Simulation summary

yttrium nickel oxide (Y₂Ni₂O₇) in Fd3̄m, no. 227, (211) face, ISPIN = 1
functional: DFT-r2SCAN
surface energy: 1.66 J/m²

SrCrO4 in I41/a, (114) surface, no spin
functional: DFT-r2SCAN
remark: perhaps lowered by a distortion
surface energy: 0.54 J/m²

cubic spinel zinc germanate (100) in Fd3̄m, no. 227
functional: DFT-r2SCAN
remark: may be polar
surface energy: 1.82 J/m²

La₃Al intermetallic in I4/mmm, no. 139, (001) face
functional: DFT-PBEsol
surface energy: 0.91 J/m²

B₈Ba₂₃O₂₄Sb₈Zn (101̄3) in P3m1, no. 156
functional: DFT-r2SCAN
remark: may be polar
surface energy: 0.64 J/m²

zinc oxide (112̄0)
functional: DFT-r2SCAN
surface energy: 1.17 J/m²

ZrCo₂GaAl₄ intermetallic in I4/mmm, no. 139, (114) face
functional: DFT-r2SCAN
surface energy: 1.87 J/m²

Hf₂W₃Al intermetallic in P6₃/mmc, no. 194, (112̄2) face
functional: DFT-r2SCAN
surface energy: 2.66 J/m²